Computed values

We ran r²SCAN+rVV10 on monoclinic P21/c Hf0.5Zr0.5O2 doped with 6.25% Ge on the cation sites (epitaxial constraint: polar phase (111), biaxial strain -1%, orientation of lowest energy for this phase, 1 SQS, Hf15Zr15Ge2O64) (remark: the monoclinic phase is strongly distorted) and found that its effective coordination number of O is 3.1 and its mean bond length of O is 2.101 Å.
When antipolar orthorhombic (Pbca) HfO2 co-doped with 12.5 cat.% Gd and 12.5 cat.% Ta (relaxed lattice parameters and positions (zero stress), one Hf24Gd4Ta4O64 SQS, no configurational averaging) is calculated with r²SCAN+rVV10, the effective coordination number of O is 3.3 and the mean bond length of O is 2.131 Å.